Computed values

SrY$_{3}$In$_{4}$ (P4/mmm) / DFT (PBEsol) / average DOS within approximately ±0.4 eV of the Fermi level: 0.603 states/eV per atom
Co$_{2}$NiCuAl$_{4}$ (Pmm2), Pd$_{\mathrm{Co}}$ (site 2 of 2), 1 out of 8 / optB88-vdW / average DOS within approximately ±0.4 eV of the Fermi level: 0.410 states/eV per atom
Fe$_{2}$B (I4/mcm), Cu$_{\mathrm{Fe}}$, 1 out of 16 / r2SCAN meta-GGA / average DOS within approximately ±0.4 eV of the Fermi level: 0.422 states/eV per atom / degree of spin polarisation around E$_{F}$: -39.97 % / net magnetic moment of the simulation cell (spin only): 34.48 μ_B / largest local spin magnetic moment μ$_{spin}$: 2.559 μ_B
TiPtCu$_{4}$ (F-43m) / r²SCAN-L / average DOS within approximately ±0.4 eV of the Fermi level: 0.498 states/eV per atom
YSc3Sb4 (Cmmm) / WC / average DOS within approximately ±0.4 eV of the Fermi level: 0.197 states/eV per atom
LaIr$_{2}$Al$_{3}$ (P6/mmm) / optB88-vdW / average DOS within approximately ±0.4 eV of the Fermi level: 0.586 states/eV per atom
Zr2TiRuN4 (P21/m) / HSEsol / average DOS within approximately ±0.4 eV of the Fermi level: 0.179 states/eV per atom
Y2ScGa2 (P4/mbm) / r²SCAN-L / average DOS within approximately ±0.4 eV of the Fermi level: 0.962 states/eV per atom
Ti$_{2}$W$_{2}$AlC$_{3}$ (P6$_{3}$mc), Ta$_{\mathrm{Ti}}$ (6-fold site), doped with 6.25% tantalum / HSE06 hybrid DFT (remark: doubtful: the cell isn't fully relaxed) / average DOS within approximately ±0.4 eV of the Fermi level: 0.225 states/eV per atom
CuCoGaO$_{4}$ (Imma), Mn$_{\mathrm{Co}}$, 1 out of 4 / DFT-LDA (remark: not the ground state) / average DOS within approximately ±0.4 eV of the Fermi level: 0.627 states/eV per atom / degree of spin polarisation around E$_{F}$: -4.39 % / net magnetic moment of the simulation cell (spin only): 11.75 μ_B / largest local spin magnetic moment μ$_{spin}$: 3.775 μ_B
Ir3Ni (P4/mmm) / HSE12 / average DOS within approximately ±0.4 eV of the Fermi level: 0.583 states/eV per atom
PdNiCuSn (I-4m2) / r2SCAN meta-GGA / average DOS within approximately ±0.4 eV of the Fermi level: 0.427 states/eV per atom